Calculated properties

Crystal	Space group	Case	Theory	Remark	Surface formation energy [J m-2]
tetragonal tungsten silicide	-	(001) face	r²SCAN	-	2.68
ScAl3Te6	P-31c	(11-20) surface	r2SCAN+rVV10	may be polar	0.44
HoLi₂Te₄Y	P2/m, monoclinic	(001) face	r2SCAN+rVV10	-	0.51
Ca6Sn13Te20	P4/mmm	(100) surface	r2SCAN+rVV10	-	0.37